Calculated properties

tetragonal ordered Ge$_{0.5}$Si$_{0.5}$C (space group P$\bar{4}$m2), (001) biaxial strain, ε$_{∥}$ = +3%, ε$_{⊥}$ = 0 / RS-DDH / calculated energy gap 2.47 eV
trigonal FNa$_{2}$O$_{2}$Rh (space group P$\bar{3}$m1) / r2SCAN / formation energy -1.92 eV/atom